Calculated properties

compound; method; shortest interatomic distance to Cu at the equilibrium adsorption site (lowest in energy) [angstrom]; zad − z_top(clean) at the lowest-energy site [angstrom]; Bader charge at the preferred adsorption site [e]; adatom spin moment magnitude (Hirshfeld) at the preferred adsorption site [μ_B]
a single Mn adatom on Cu(100) under 1.5% of biaxial compression; r2SCAN+rVV10; 2.51; 1.81; 0.54; 4.78